First-principles data

Compound	Space group	Theory	Density [g/cm³]	Cohesive energy [eV/atom]	States at Fermi level [per eV per atom]
KNiIn4	P4/nbm	r²SCAN	5.48	2.62	0.46